Q: What does HSE06 give for polar orthorhombic (Pca21) ZrO2 with La on 12.5% of the cation sites and compensating vacancies on 3.12% of the O sites (zero pressure, one Zr28La4O62 SQS) (remark: not checked against measurements; the polar phase is strongly distorted)?
A: The mean optical permittivity is 4.57.

Task: estimate the HSE06 result for polar orthorhombic (Pca21) HfO2 with Y on 6.25% of the cation sites and Nb on 6.25% of the cation sites (stress-free, one quasi-random Hf28Y2Nb2O64 cell) (remark: not checked against measurements).
Answer: mean optical permittivity 4.48

Q: What does r²SCAN+rVV10 give for monoclinic (P21/c) ZrO2 with Si on 6.25% of the cation sites and Ce on 6.25% of the cation sites (stress-free, one quasi-random Zr28Si2Ce2O64 cell) (remark: not checked against measurements; the monoclinic phase is strongly distorted)?
A: The mean optical permittivity is 4.87.

Task: estimate the LDA result for polar orthorhombic (Pca21) Hf0.5Zr0.5O2 with Bi on 12.5% of the cation sites and compensating vacancies on 3.12% of the O sites (zero pressure, one Hf14Zr14Bi4O62 SQS) (remark: not checked against measurements).
Answer: mean optical permittivity 5.55

Q: What does r2SCAN give for tetragonal Hf0.5Zr0.5O2 (P42/nmc) whose cation sites are 6.25% La and 3.12% Si and whose O sites are 1.56% vacant for charge compensation (zero pressure, one Zr15Hf14La2SiO63 SQS) (remark: not checked against measurements; the tetragonal cell is distorted, and is tetragonal only on average)?
A: The mean optical permittivity is 4.81.

Task: estimate the r²SCAN+rVV10 result for tetragonal HfO2:La,Nb (P42/nmc, 6.25% La and 6.25% Nb relative to all cations) (zero pressure, one Hf28La2Nb2O64 SQS) (remark: not checked against measurements; the tetragonal cell is distorted, and is tetragonal only on average).
Answer: mean optical permittivity 4.82

Q: What does r2SCAN give for Ti-doped monoclinic ZrO2 (P21/c) with 6.25% of cation sites substituted (zero pressure, one Zr30Ti2O64 SQS) (remark: not checked against measurements)?
A: The mean optical permittivity is 4.96.

Task: estimate the LDA result for monoclinic (P21/c) HfO2 with Dy on 6.25% of the cation sites and compensating vacancies on 1.56% of the O sites (stress-free, one quasi-random Hf30Dy2O63 cell) (remark: not checked against measurements).
Answer: mean optical permittivity 4.90

Task: estimate the PBEsol result for monoclinic (P21/c) ZrO2 with La on 6.25% of the cation sites, Y on 6.25% of the cation sites and compensating vacancies on 3.12% of the O sites (stress-free, one quasi-random Zr28La2Y2O62 cell) (remark: not checked against measurements).
Answer: mean optical permittivity 5.16

Task: estimate the PBEsol result for P42/nmc tetragonal Hf0.5Zr0.5O2, Sb on 18.8% of cation sites, compensating O vacancies on 4.69% of O sites (zero pressure, one Hf13Zr13Sb6O61 SQS) (remark: not checked against measurements; the tetragonal cell is distorted, and is tetragonal only on average; the cell is held, and may deform if free).
Answer: mean optical permittivity 5.74

Q: What does r2SCAN give for P42/nmc tetragonal HfO2, Y on 18.8% of cation sites, compensating O vacancies on 4.69% of O sites (zero pressure, one Hf26Y6O61 SQS) (remark: not checked against measurements; the tetragonal cell is distorted, and is tetragonal only on average; nearer to cubic than to tetragonal)?
A: The mean optical permittivity is 4.55.

Task: estimate the r2SCAN result for tetragonal (P42/nmc) HfO2 with Gd on 12.5% of the cation sites and compensating vacancies on 3.12% of the O sites (clamped to the polar phase's (001) plane at 0% biaxial strain, in its own lowest orientation, one quasi-random Hf28Gd4O62 cell) (remark: not checked against measurements; the tetragonal cell is distorted, and is tetragonal only on average).
Answer: mean optical permittivity 4.56